First-principles data

| formula | case | functional | remark | passivation reaction energy (negative if exothermic) exchanging atoms with fcc Al and hcp Hf (Fermi level at mid-gap of amorphous In2O3) [eV] |
|---|---|---|---|---|
| an O vacancy with 2 Al in place of 2 Hf beside it near the interface of amorphous HfO2 on amorphous In2O3 | 1.0 Å into the amorphous HfO2 from interface 1 | HSE06 | one site in one model; a lower structure may be missing; a hybrid's energy for a metal is a doubtful reference; not checked against measurements | 6.60 |